r2SCAN meta-GGA gives Ba$_{4}$PtTi$_{2}$O$_{10}$ [Cmce, #64] a strongest infrared line of 522 cm-1, a strongest infrared line's intensity of 2764 km/mol, a total infrared intensity of 16741 km/mol and a highest polar longitudinal frequency of 806 cm-1.
r2SCAN meta-GGA predicts that Ba3SrBiO6 [R-3] has a strongest infrared line of 280 cm-1, a strongest infrared line's intensity of 1403 km/mol, a total infrared intensity of 8244 km/mol and a highest polar longitudinal frequency of 497 cm-1.
r2SCAN meta-GGA gives CaAsP [C2, #5] a strongest infrared line of 251 cm-1, a strongest infrared line's intensity of 237 km/mol, a total infrared intensity of 637 km/mol and a highest polar longitudinal frequency of 417 cm-1.
r2SCAN meta-GGA gives TaCoGe [F-43m] a strongest infrared line of 284 cm-1, a strongest infrared line's intensity of 1894 km/mol, a total infrared intensity of 1960 km/mol and a highest polar longitudinal frequency of 346 cm-1.
r2SCAN meta-GGA predicts that SrGa$_{2}$B$_{2}$O$_{7}$ [Cmcm, #63] has a strongest infrared line of 1343 cm-1, a strongest infrared line's intensity of 2348 km/mol, a total infrared intensity of 8549 km/mol and a highest polar longitudinal frequency of 1449 cm-1.
r2SCAN+rVV10 and r2SCAN gives 4H-tin(IV) selenide [P6$_{3}$mc, #186] a strongest infrared line of 148 cm-1, a strongest infrared line's intensity of 716 km/mol, a total infrared intensity of 766 km/mol and a highest polar longitudinal frequency of 259 cm-1.
r2SCAN and PBEsol+U predicts that MnCr$_{2}$S$_{4}$ (manganese thiochromite) [C2/m, #12] has a strongest infrared line of 315 cm-1, a strongest infrared line's intensity of 605 km/mol, a total infrared intensity of 2584 km/mol and a highest polar longitudinal frequency of 379 cm-1.
r2SCAN meta-GGA predicts that La2MgHfO6 [P21/c] has a strongest infrared line of 235 cm-1, a strongest infrared line's intensity of 986 km/mol, a total infrared intensity of 9253 km/mol and a highest polar longitudinal frequency of 639 cm-1.
r2SCAN+U and HSE06 gives NiHfTeO6 [P-31c] a strongest infrared line of 471 cm-1, a strongest infrared line's intensity of 2658 km/mol, a total infrared intensity of 6723 km/mol and a highest polar longitudinal frequency of 725 cm-1.
r2SCAN+rVV10 and r2SCAN predicts that InTeBr [P2$_{1}$/c, #14] has a strongest infrared line of 154 cm-1, a strongest infrared line's intensity of 85.8 km/mol, a total infrared intensity of 304 km/mol and a highest polar longitudinal frequency of 224 cm-1.
r2SCAN+U and HSE06 predicts that Sr$_{6}$MnO$_{8}$ [Fm$\bar{3}$m, #225] has a strongest infrared line of 321 cm-1, a strongest infrared line's intensity of 3103 km/mol, a total infrared intensity of 9514 km/mol and a highest polar longitudinal frequency of 525 cm-1.
r2SCAN meta-GGA predicts that ThNCl (thorium nitride chloride) [P4/nmm, #129] has a strongest infrared line of 369 cm-1, a strongest infrared line's intensity of 2727 km/mol, a total infrared intensity of 3547 km/mol and a highest polar longitudinal frequency of 633 cm-1.
r2SCAN+U predicts that LiInMo3O8 [P3m1] has a strongest infrared line of 469 cm-1, a strongest infrared line's intensity of 1736 km/mol, a total infrared intensity of 10502 km/mol and a highest polar longitudinal frequency of 843 cm-1.
r2SCAN meta-GGA predicts that Sr$_{2}$ScGaS$_{5}$ [Cmc2$_{1}$, #36] has a strongest infrared line of 233 cm-1, a strongest infrared line's intensity of 679 km/mol, a total infrared intensity of 3902 km/mol and a highest polar longitudinal frequency of 408 cm-1.
r2SCAN meta-GGA gives CdC$_{2}$O$_{4}$ (cadmium(II) oxalate) [P2$_{1}$/c, #14] a strongest infrared line of 1608 cm-1, a strongest infrared line's intensity of 2507 km/mol, a total infrared intensity of 3851 km/mol and a highest polar longitudinal frequency of 1741 cm-1.
r2SCAN+U and HSE06 gives MnUO$_{4}$ (manganese monouranate) [Imma, #74] a strongest infrared line of 575 cm-1, a strongest infrared line's intensity of 1988 km/mol, a total infrared intensity of 5862 km/mol and a highest polar longitudinal frequency of 778 cm-1.
r2SCAN+rVV10 and r2SCAN predicts that In$_{2}$SiTe [I$\bar{4}$2d, #122] has a strongest infrared line of 135 cm-1, a strongest infrared line's intensity of 153 km/mol, a total infrared intensity of 700 km/mol and a highest polar longitudinal frequency of 367 cm-1.
r2SCAN meta-GGA predicts that BaBiO$_{2}$Cl [Cmcm, #63] has a strongest infrared line of 303 cm-1, a strongest infrared line's intensity of 1260 km/mol, a total infrared intensity of 2750 km/mol and a highest polar longitudinal frequency of 583 cm-1.
r2SCAN meta-GGA predicts that Ti(SO$_{4}$)$_{2}$ (titanium disulfate) [R3, #146] has a strongest infrared line of 914 cm-1, a strongest infrared line's intensity of 4383 km/mol, a total infrared intensity of 16741 km/mol and a highest polar longitudinal frequency of 1387 cm-1.
r2SCAN meta-GGA predicts that CuBS2 [I-42d] has a strongest infrared line of 654 cm-1, a strongest infrared line's intensity of 649 km/mol, a total infrared intensity of 1324 km/mol and a highest polar longitudinal frequency of 683 cm-1.
r2SCAN+rVV10 and r2SCAN predicts that CaSn$_{2}$S$_{5}$ [Pmmn, #59] has a strongest infrared line of 307 cm-1, a strongest infrared line's intensity of 613 km/mol, a total infrared intensity of 2464 km/mol and a highest polar longitudinal frequency of 427 cm-1.
r2SCAN+rVV10 and r2SCAN predicts that BaAg$_{2}$GeSeS$_{3}$ [Cm, #8] has a strongest infrared line of 391 cm-1, a strongest infrared line's intensity of 353 km/mol, a total infrared intensity of 1869 km/mol and a highest polar longitudinal frequency of 410 cm-1.
r2SCAN meta-GGA predicts that ZnScInS$_{4}$ [Imma, #74] has a strongest infrared line of 231 cm-1, a strongest infrared line's intensity of 1116 km/mol, a total infrared intensity of 3754 km/mol and a highest polar longitudinal frequency of 386 cm-1.
r2SCAN+rVV10 and r2SCAN predicts that Cd$_{2}$TeS [R3m, #160] has a strongest infrared line of 208 cm-1, a strongest infrared line's intensity of 418 km/mol, a total infrared intensity of 909 km/mol and a highest polar longitudinal frequency of 288 cm-1.
r2SCAN+rVV10 and r2SCAN gives Ba$_{2}$Bi$_{2}$O$_{2}$S$_{3}$ [C2/m, #12] a strongest infrared line of 103 cm-1, a strongest infrared line's intensity of 1855 km/mol, a total infrared intensity of 6799 km/mol and a highest polar longitudinal frequency of 594 cm-1.
r2SCAN and PBEsol+U gives CuAl2Cr3Se8 [R3m] a strongest infrared line of 308 cm-1, a strongest infrared line's intensity of 1057 km/mol, a total infrared intensity of 3627 km/mol and a highest polar longitudinal frequency of 371 cm-1.
r2SCAN+rVV10 and r2SCAN predicts that Ca$_{6}$ZrSe$_{8}$ [Fm$\bar{3}$m, #225] has a strongest infrared line of 196 cm-1, a strongest infrared line's intensity of 3399 km/mol, a total infrared intensity of 4893 km/mol and a highest polar longitudinal frequency of 269 cm-1.
r2SCAN and HSE06 gives AgMoTeO$_{6}$ [P$\bar{3}$1c, #163] a strongest infrared line of 412 cm-1, a strongest infrared line's intensity of 2810 km/mol, a total infrared intensity of 6760 km/mol and a highest polar longitudinal frequency of 680 cm-1.
r2SCAN+rVV10 and r2SCAN gives ZnIn$_{3}$AsSe$_{4}$ [P1, #1] a strongest infrared line of 193 cm-1, a strongest infrared line's intensity of 288 km/mol, a total infrared intensity of 1621 km/mol and a highest polar longitudinal frequency of 245 cm-1.
r2SCAN and HSE06 gives BaCu(CO$_{3}$)F$_{2}$ [Pbcm, #57] a strongest infrared line of 1502 cm-1, a strongest infrared line's intensity of 1362 km/mol, a total infrared intensity of 4249 km/mol and a highest polar longitudinal frequency of 1584 cm-1.
r2SCAN+U and HSE06 gives Ba3FeNb2O9 [C2/m] a strongest infrared line of 186 cm-1, a strongest infrared line's intensity of 2685 km/mol, a total infrared intensity of 19339 km/mol and a highest polar longitudinal frequency of 785 cm-1.
r2SCAN meta-GGA gives Be$_{2}$SnSiP$_{4}$ [I$\bar{4}$, #82] a strongest infrared line of 554 cm-1, a strongest infrared line's intensity of 990 km/mol, a total infrared intensity of 2762 km/mol and a highest polar longitudinal frequency of 614 cm-1.